formula & space group & functional & remark & E_f [eV per atom] \\
\hline
DyMnSi3 (dysprosium manganese silicide) & Cmmm, no. 65 & DFT-PBE & - & -0.43 \\
Ti2InN MAX phase & - & LAK & doubtful: it includes the strain energy of another functional's geometry & -1.07 \\